## Ir2Ni4Sn2C in P4/mmm
MACE-MPA-0 (machine-learned potential) results
ΔEf: -0.1 eV/atom

## Ru₂Co₅Ni₃ in P3m1
PET-OMat-S (machine-learned potential) results
ΔEf: 0.1 eV/atom